First-principles data

Task: estimate the HSE06 hybrid DFT result for a vacancy on the Sn sublattice in rutile tin dioxide (P42/mnm) (charge -1, spin 1/2, about C1 symmetry, nucleus: Sn with 6 O at 2.00 to 2.26 Å, 3.07 Å from the atom with the most spin) (remark: the state is in doubt; the isotropic part lacks core polarization).
Answer: isotropic ¹¹⁹Sn hyperfine coupling constant A_iso 50.8 MHz and axial hyperfine parameter b(¹¹⁹Sn) in A∥ = a + 2b -2.25 MHz